{"compound": "4H-SiC", "system": "substitutional P impurity at the C site adjacent to a substitutional Cl impurity at the C site, 4H polytype, charge -1, spin 1/2, on the hexagonal site of C and the quasi-cubic site of C, about C1 symmetry, nucleus: Si with 4 C at 1.88 to 1.89 Å, 2.68 Å from the atom with the most spin", "method": "DD-PBE0 on HSE06 geometries", "remark": "probably depends on the cell's size; rough, as it's sensitive to the k-mesh; the isotropic part lacks core polarization", "A_iso(²⁹Si) [MHz]": -38.8, "²⁹Si dipolar hyperfine coupling T (A∥ = a_iso + 2T) [MHz]": -1.79}